Computed values

We ran RPBE on rescaled r2SCAN geometries on the Si_Cu + C_i defect complex in cubic Cu [Fm$\bar{3}$m] (108-site supercell, 4.04 Å apart, sharing 1 host neighbour, C beside 6 Cu) (remark: not checked against measurements) and found that its binding energy E$_b$ (positive values indicate an attractive interaction) is 0.018 eV.